Simulation summary

Ca2Pt2Cd (space group Immm), relaxed using the r2SCAN functional, a the shortest axis and c the longest by PBEsol + Boltzmann transport with a constant mean free path (remark: the same calculation in r2SCAN missed its lab check) -> apparent carrier density from the size of the mean Hall coefficient at 295 K 5.03 ×10²² cm⁻³, Hall mobility at 295 K per nm of mean free path 0.852 cm²/(V s)
ScHCl (space group R-3m), geometry optimized at the r²SCAN level by LAK + Boltzmann transport with a constant mean free path (remark: the same calculation in r2SCAN missed its lab check; without dispersion, so weakly bound layers or chains may lie too far apart; so anisotropic that a polycrystal's value can lie far from the mean; numerically unsure, as it hardly conducts in one direction) -> apparent carrier density from the size of the mean Hall coefficient at 295 K 0.0770 ×10²² cm⁻³
LaAlSi2 (space group P-3m1), geometry optimized at the r²SCAN level by r2SCAN + Boltzmann transport with a constant mean free path (remark: this method missed its lab check; so anisotropic that a polycrystal's value can lie far from the mean) -> apparent carrier density from the size of the mean Hall coefficient at 295 K 0.574 ×10²² cm⁻³, Hall mobility at 295 K per nm of mean free path 4.57 cm²/(V s)
IrPdB (space group Fdd2), r²SCAN geometry, c < a < b setting by r2SCAN + spin-orbit coupling + Boltzmann transport with a constant mean free path (remark: the same calculation in r2SCAN missed its lab check) -> apparent carrier density from the size of the mean Hall coefficient at 295 K 5.36 ×10²² cm⁻³, Hall mobility at 295 K per nm of mean free path 0.636 cm²/(V s)
CsCl-type PdIn, geometry optimized at the r²SCAN level by LAK + Boltzmann transport with a constant mean free path (remark: the same calculation in r2SCAN missed its lab check) -> apparent carrier density from the size of the mean Hall coefficient at 295 K 9.15 ×10²² cm⁻³, Hall mobility at 295 K per nm of mean free path 0.748 cm²/(V s)
Zr5Pb3Si (space group P63/mcm), r2SCAN structure by r2SCAN + spin-orbit coupling + Boltzmann transport with a constant mean free path (remark: the same calculation in r2SCAN missed its lab check; the mean Hall coefficient's sign depends on the scattering that is assumed) -> apparent carrier density from the size of the mean Hall coefficient at 295 K 3.84 ×10²² cm⁻³, Hall mobility at 295 K per nm of mean free path 0.668 cm²/(V s)
Lu2Ni2Al (space group Immm), relaxed using the r2SCAN functional, a the shortest axis and c the longest by PBEsol + Boltzmann transport with a constant mean free path (remark: the same calculation in r2SCAN missed its lab check; so anisotropic that a polycrystal's value can lie far from the mean) -> apparent carrier density from the size of the mean Hall coefficient at 295 K 7.42 ×10²² cm⁻³, Hall mobility at 295 K per nm of mean free path 0.634 cm²/(V s)
Ti5Si3 (space group P63/mcm), r2SCAN structure by r2SCAN + Boltzmann transport with a constant mean free path (remark: this method missed its lab check; the bands' parts of the mean Hall coefficient nearly cancel, so unequal scattering could change even its sign) -> apparent carrier density from the size of the mean Hall coefficient at 295 K 10.4 ×10²² cm⁻³, Hall mobility at 295 K per nm of mean free path 0.273 cm²/(V s)
NaZnSb (space group P4/nmm), geometry optimized at the r²SCAN level by PBEsol + Boltzmann transport with a constant mean free path (remark: the same calculation in r2SCAN missed its lab check; it has a gap, or nearly one, in some functional, so may be no metal; so anisotropic that a polycrystal's value can lie far from the mean) -> apparent carrier density from the size of the mean Hall coefficient at 295 K 0.0632 ×10²² cm⁻³, Hall mobility at 295 K per nm of mean free path 11.5 cm²/(V s)
B27 TiSi, r2SCAN-relaxed structure, b < c < a by PBEsol + Boltzmann transport with a constant mean free path (remark: the same calculation in r2SCAN missed its lab check) -> apparent carrier density from the size of the mean Hall coefficient at 295 K 0.714 ×10²² cm⁻³, Hall mobility at 295 K per nm of mean free path 2.93 cm²/(V s)
CaNiH3 (space group Pm-3m), geometry optimized at the r²SCAN level by HSE06 + Boltzmann transport with a constant mean free path (remark: the same calculation in r2SCAN missed its lab check) -> apparent carrier density from the size of the mean Hall coefficient at 295 K 3.92 ×10²² cm⁻³, Hall mobility at 295 K per nm of mean free path 1.17 cm²/(V s)
Y4C5 (space group Pbam), r²SCAN geometry, c < a < b setting by PBEsol + Boltzmann transport with a constant mean free path (remark: the same calculation in r2SCAN missed its lab check) -> apparent carrier density from the size of the mean Hall coefficient at 295 K 4.11 ×10²² cm⁻³, Hall mobility at 295 K per nm of mean free path 0.720 cm²/(V s)